At the B1WC level, CuHg2AlSe4 in Pmn21, no. 31 shows a calculated band gap of 0.82 eV.
At the PBEsol level, neutral H in an interstitial position in Fe2Pt3Ni3 in Pmmm, no. 47 (supercell size: 32 atoms, reference: pure elements) shows a formation energy of 0.25 eV.
At the HSE06 level, InSn5O3F3Br3 in P1, no. 1 (middle pair) shows a calculated widest gap near the Fermi level of 2.313 eV and a calculated gap between filled and empty levels of 2.313 eV.
At the LDA level, a neutral vacant Te site in Pb3Se2Te in P-3m1, no. 164 (supercell size: 24 atoms, reference: pure elements) shows a formation energy of 2.09 eV.
At the vdW-DF3-opt1 level, a (100)-oriented surface of Ti2Ga3 in P4/m, no. 83 (21.7 Å thin film) (remark: doubtful: it includes the strain energy of another functional's geometry) shows a surface energy of 1.79 J/m2.
At the HSE06 level, a substitutional Li dopant (site 1 of 2) in germanium in P43212, no. 96 (1 of 48 replaced) shows a calculated gap between filled and empty levels of 0.000 eV.
At the r2SCAN level, Si replacing Ge in BeHgGeSe4 in I-4, no. 82 (1 of 5 replaced) shows a lattice constant a of 5.709 Å, a lattice constant c of 10.37 Å, a mean distance from the doped site to its 4 nearest neighbours of 2.293 Å and a change in volume per atom of -0.576 %.
At the r2SCAN+SOC level, Cd substituting for Sn in Cu2Sn in P4/nmm (1 in 8) (remark: doubtful) shows a substitution energy of 0.34 eV.
According to N12, HfZrCoSi2 in I-4m2, no. 119 has a magnetic moment of 0.18 μB/atom.
According to r2SCAN, ordered In0.25Ga0.5Al0.25Sb in P-4m2, no. 115 has a lattice constant a of 4.419 Å and a lattice constant c of 12.51 Å.
According to OFR2, a neutral Ni vacancy (next to 2 In, 6 Ni, 2 Sb and 1 Sn) in Ni6In2SnSb in Pmm2 (30-atom cell) has a density of states within about 0.4 eV of the Fermi level of 0.610 states/eV per atom.
At the HISS level, a (100)-oriented surface of MgZn2S3 in Cmc21, no. 36 (17.4 Å thin film) shows a calculated band gap of 4.47 eV.
At the PBEsol level, Hf replacing vanadium in NbVO5 in Pnma, no. 62 (1 of 4 replaced) (remark: doubtful) shows a net spin moment of the cell of 0.480 μB and a largest spin moment on one atom of 0.058 μB.
At the LDA level, a (110)-oriented surface of BaHfWN4 in P21/m, no. 11 (7.9 Å thin film) (remark: doubtful: it includes the strain energy of another functional's geometry) shows a surface energy of 0.90 J/m2.
According to optB88-vdW, RuRh4Al5 in P4/mmm has a density of states within about 0.2 eV of the Fermi level of 0.222 states/eV per atom.
According to HSE06, the (100) surface of ScTaCo2Bi2 in Pmn21 (4.3 Å film) has a calculated band gap of 0.77 eV.